[r2SCAN meta-GGA] Co8In (I4/mmm, #139): magnetization = 1.53 T, spin polarisation at the Fermi level = -48 %